Simulation summary

Within SG4, the point defect Pt(Ag) (site 3 of 4) in Ag2TeS [P1, #1] (1/16 substitution) (remark: doubtful: it includes the strain energy of another functional's geometry) is found to have a ΔE_sub of 0.0 eV. Within rVV10, the point defect As(Se) (site 6 of 8) in TiVSn2Se8 [P1, #1] (1/16 substitution) is found to have a ΔE_sub of 0.7 eV. Pd substituting for Ni in ScNi2B [P3212] (1 in 18) was studied in r2SCAN+rVV10, where its ΔE_sub equals -0.1 eV. The point defect O(N) (site 1 of 3) in NaC4N3 [P-1, #2] (1/18 substitution) was studied in PBEsol, where its ΔE_sub equals -1.0 eV.